HSE06 on r²SCAN geometries gives an O atom (bonded to 2 In and 1 Ga at 1.86 to 2.21 Å) in non-crystalline InGaZnO₄ (non-defective cell, melt-quench realization 5) (remark: such values missed their lab check; a learned potential made the glass) a NQCC C_Q for ¹⁷O of 4.59 MHz.